Calculated properties

When CN4Si2 in #41 (+1.2% (001) biaxial strain) is calculated with WC, the calculated min. direct gap is 4.220 eV.

When B2CoMnNi2 in #42 is calculated with rVV10, the formation energy is -0.2 eV atom⁻¹.